{"formula": "WNi8", "sg": "I4/mmm", "xc": "MACE-MPA-0 (machine-learned potential)", "ΔH_f [eV/atom]": -0.06}
{"formula": "Ca3HfSnO7", "sg": "I4mm", "xc": "HSE06", "computed lowest direct bandgap [eV]": 5.199}
{"formula": "CdAs2 (cadmium diarsenide)", "sg": "I4122", "xc": "r²SCAN", "atomic volume [Å^3/atom]": 25.5}
{"formula": "Cu2SrGeS4", "sg": "I-42m", "xc": "HSE06", "strong-absorption edge at α = 10 × 10⁴ cm⁻¹ [eV]": 3.361, "reflectance (589 nm) [%]": 18.85, "real part of the complex refractive index at 589 nm": 2.534, "extinction coefficient at 589 nm": 0.000, "real part of the complex refractive index at 193 nm": 2.476, "extinction coefficient at 193 nm": 1.238}
{"formula": "TaNiGe", "sg": "Pnma", "xc": "TPSS", "reflectance (589 nm) [%]": 50.24, "real part of the complex refractive index at 589 nm": 3.732, "extinction coefficient at 589 nm": 2.759, "real part of the complex refractive index at 193 nm": 2.139, "extinction coefficient at 193 nm": 2.298}
{"formula": "PdRhLaSbAs", "sg": "P4/nmm", "case": "-3% (001) biaxial strain", "xc": "PBEsol", "total energy per atom referenced to zero strain [meV/atom]": 19.99, "average in-plane stress (σ_xx + σ_yy)/2 (tensile > 0) [GPa]": -4.876}
{"formula": "PdAg2Cu3Sn6", "sg": "P3m1", "xc": "PET-OMat-S (machine-learned potential)", "bulk modulus [GPa]": 66}
{"formula": "Cu6Pt3NiSc6", "sg": "P-6", "xc": "r²SCAN", "unit-cell parameter a [Å]": 6.601, "c [Å]": 7.108, "crystallographic density D_x [g/cc]": 8.018, "mean NN distance [Å]": 2.613, "shortest Cu nearest-neighbour distance [Å]": 2.504, "d_max from Cu to its first coordination shell [Å]": 3.163}